Computed values

r2SCAN predicts that Hf3Mo2Au (P4/mmm) has a calculated band gap with spin-orbit coupling of 0.00 eV.
r2SCAN gives LaNiRhGaSb (P4/nmm) a calculated band gap with spin-orbit coupling of 0.00 eV.
r2SCAN gives CaAu6Ge2 (P4/mmm) a calculated band gap with spin-orbit coupling of 0.00 eV.
HSE06 gives Th3Cu4P4O2 (I4/mmm) a calculated band gap with spin-orbit coupling of 0.00 eV.
r2SCAN predicts that TiTa2Ge2 (P4/mbm) has a calculated band gap with spin-orbit coupling of 0.00 eV.
r2SCAN predicts that AgMnUSe4 (Imma) has a calculated band gap with spin-orbit coupling of 0.00 eV.
r2SCAN gives HfTi3Mn2 (P4/mmm) a calculated band gap with spin-orbit coupling of 0.00 eV.
r2SCAN predicts that HfZr2AgN (P4/mmm) has a calculated band gap with spin-orbit coupling of 0.00 eV.